DFT results

NH3/monolayer WS2, freestanding, associative (non-dissociative) adsorption at 0.72 nm⁻² / r²SCAN+rVV10 / deformation energy of the surface 0.00 eV / deformation energy of the adsorbate 0.00 eV / interaction energy of the deformed adsorbate and surface -0.16 eV / nonlocal dispersion term of the adsorption energy -0.10 eV / zero-point energy change on adsorption 0.02 eV / highest harmonic wavenumber of the adsorbate 3588 cm-1
Si2H6 adsorbed on hydroxylated wurtzite ZnO(10-10), with 3.0 terminal OH, 3.0 bridging OH and 3.0 H2O per nm², associative (non-dissociative) adsorption at 0.75 nm⁻² / r²SCAN+rVV10 / deformation energy of the surface 0.01 eV / deformation energy of the adsorbate 0.05 eV / interaction energy of the deformed adsorbate and surface -0.55 eV / nonlocal dispersion term of the adsorption energy -0.28 eV
H2O on Si-H- and NH-terminated β-Si3N4(0001) (6.0 and 6.0 per nm², respectively), associative (non-dissociative) adsorption at 0.67 nm⁻² / r²SCAN+rVV10 / deformation energy of the surface 0.17 eV / deformation energy of the adsorbate 0.01 eV / interaction energy of the deformed adsorbate and surface -0.58 eV / nonlocal dispersion term of the adsorption energy -0.12 eV / zero-point energy change on adsorption 0.08 eV / highest harmonic wavenumber of the adsorbate 3852 cm-1
Et2O adsorbed on hydroxylated α-Al2O3(0001), with 15.3 bridging OH per nm², coverage 0.73 per nm², intact / r²SCAN+rVV10 / deformation energy of the surface 0.03 eV / deformation energy of the adsorbate 0.07 eV / interaction energy of the deformed adsorbate and surface -0.80 eV / nonlocal dispersion term of the adsorption energy -0.33 eV
RuO4 on H-terminated Si0.5Ge0.5(100)-(2×1), with one H per dimer atom, associative (non-dissociative) adsorption at 0.82 nm⁻² / r²SCAN+rVV10 (remark: the gap nearly closes, so it's sensitive to the cell and method; one random arrangement of the alloy; at best metastable, as a reacted form is lower in r2SCAN+rVV10; a bond of the surface opens) / deformation energy of the surface 2.20 eV / deformation energy of the adsorbate 3.24 eV / interaction energy of the deformed adsorbate and surface -8.71 eV / nonlocal dispersion term of the adsorption energy -0.27 eV / zero-point energy change on adsorption 0.02 eV / highest harmonic wavenumber of the adsorbate 969 cm-1
HfCl4 adsorbate on bixbyite In2O3(111) bearing 10.1 F per nm² from fluorination, associative (non-dissociative) adsorption at 0.56 nm⁻² / r²SCAN+rVV10 (remark: one of several forms of this termination; a bond of the surface opens) / deformation energy of the surface 2.58 eV / deformation energy of the adsorbate 1.62 eV / interaction energy of the deformed adsorbate and surface -6.73 eV / nonlocal dispersion term of the adsorption energy -0.54 eV / zero-point energy change on adsorption 0.02 eV / highest harmonic wavenumber of the adsorbate 377 cm-1
α-cristobalite SiO2(101) (4.9 single silanols per nm²) with adsorbed BBr3, associative (non-dissociative) adsorption at 0.61 nm⁻² / r²SCAN+rVV10 / deformation energy of the surface 0.48 eV / deformation energy of the adsorbate 1.02 eV / interaction energy of the deformed adsorbate and surface -2.30 eV / nonlocal dispersion term of the adsorption energy -0.30 eV / zero-point energy change on adsorption 0.02 eV / highest harmonic wavenumber of the adsorbate 808 cm-1
BiPh3 adsorbed on bare Cu(111), associative (non-dissociative) adsorption at 0.67 nm⁻² / r²SCAN+rVV10 (remark: at best metastable, as a reacted form is lower in r2SCAN+rVV10) / deformation energy of the surface 0.02 eV / deformation energy of the adsorbate 0.33 eV / interaction energy of the deformed adsorbate and surface -2.20 eV / nonlocal dispersion term of the adsorption energy -1.17 eV